crystal, space group, theory, result, measured
SrMn2N2, P-3m1, r²SCAN+rVV10, density 5.48 g/cm³; energy above competing phases 54 meV/atom; cohesive energy 4.40 eV/atom, -
LiMnTe2, Cm, DFT (r2SCAN), density 4.68 g/cm³; energy above competing phases 137 meV/atom; cohesive energy 2.95 eV/atom; states at Fermi level 0.23 per eV per atom, -
MgRu2Ga, Fm-3m, DFT-PBE, density 8.52 g/cm³; energy above competing phases 145 meV/atom; cohesive energy 4.46 eV/atom; states at Fermi level 1.22 per eV per atom, -
Mg2Ni5B4, Fmmm, DFT (r2SCAN), density 5.58 g/cm³; energy above competing phases 140 meV/atom; cohesive energy 4.91 eV/atom; states at Fermi level 0.34 per eV per atom, "B2MgNi2.5 (alloy, P6222): density 5.34 g/cm³ (measured density)"